Computed values

Q: What does GGA-PBEsol give for a neutral vacancy on the In sublattice (site 1 of 4) in GaIn4As3Sb2 [Cm] (30-atom simulation cell, with respect to the elemental phases) (remark: doubtful)?
A: The E_form is 2.3 eV.

Task: estimate the r2SCAN meta-GGA result for neutral interstitial B in Ir3Mn [I4/mmm] (iridium-rich, 32 atoms/cell).
Answer: E_form 1.0 eV

Task: estimate the HSE06 hybrid DFT result for a neutral vacancy on the Mg sublattice (12-fold site) in Mg2Ba [P6_3/mmc] (barium-rich, 36 atoms/cell) (remark: doubtful: it includes the strain energy of another functional's geometry).
Answer: E_form 0.7 eV

Task: estimate the PET-OMat-S (machine-learned potential) result for a neutral N interstitial in InSc5N6 [Pmmm] (48-atom simulation cell, with respect to the elemental phases).
Answer: E_form 3.4 eV

Task: estimate the r2SCAN meta-GGA result for a neutral vacancy on the As sublattice (next to 4 Al) in Al4Ga2As3Sb3 [P3m1] (48-atom simulation cell, with respect to the elemental phases).
Answer: E_form 4.1 eV

Q: What does SevenNet-l3i5 (machine-learned potential) give for neutral antisite Se on the Zr sublattice in ZrHf2Se2Te4 [P3m1] (36-atom simulation cell, with respect to the elemental phases) (remark: doubtful: it includes the strain energy of another functional's geometry)?
A: The E_form is 4.0 eV.

Q: What does r2SCAN+D4 give for a neutral S vacancy in Cd2OS [P3m1] (36-atom cell, from the pure elements)?
A: The E_form is 1.6 eV.

Q: What does GGA-PBEsol give for a neutral C interstitial in Hf3C2Sb [P6_3/mmc] (36-atom simulation cell, with respect to the elemental phases)?
A: The E_form is 2.2 eV.

Q: What does MACE-MPA-0 (machine-learned potential) give for a neutral vacancy on the Ba sublattice in Y3MgBa3Se8 [R-3m] (30-atom simulation cell, with respect to the elemental phases)?
A: The E_form is 2.3 eV.

Task: estimate the HSE06 hybrid DFT result for a neutral vacancy on the Cs sublattice in Au2AgCsSe2 [C2/m] (36-atom simulation cell, with respect to the elemental phases) (remark: doubtful: it includes the strain energy of another functional's geometry).
Answer: E_form 3.6 eV

Q: What does r2SCAN meta-GGA give for a neutral vacancy on the Ta sublattice (next to 3 Mo and 11 Ta) in MoTa7 [R-3m] (molybdenum-rich, 32 atoms/cell)?
A: The E_form is 4.0 eV.

Task: estimate the SevenNet-0 (machine-learned potential) result for a neutral vacancy on the Te sublattice in 1T-CrTe2 [P-3m1] (chromium-rich, 27 atoms/cell) (remark: doubtful: it includes the strain energy of another functional's geometry).
Answer: E_form 0.9 eV

Q: What does GGA-PBEsol give for neutral antisite Cl on the P sublattice in TlBa2PCl2 [P-6m2] (24-atom simulation cell, with respect to the elemental phases)?
A: The E_form is -2.9 eV.

Task: estimate the SG4 result for a neutral Y vacancy in Mg2Y2Cu [C2/c] (30-atom cell, from the pure elements) (remark: doubtful: it includes the strain energy of another functional's geometry).
Answer: E_form 2.0 eV

Q: What does SevenNet-0 (machine-learned potential) give for a neutral S interstitial in TaSnTiS6 [Cm] (27-atom simulation cell, with respect to the elemental phases) (remark: doubtful: it includes the strain energy of another functional's geometry)?
A: The E_form is 1.7 eV.

Q: What does LAK give for neutral interstitial Li in Al6PAs3Sb2 [Pm] (24-atom simulation cell, with respect to the elemental phases) (remark: doubtful: it includes the strain energy of another functional's geometry)?
A: The E_form is 0.9 eV.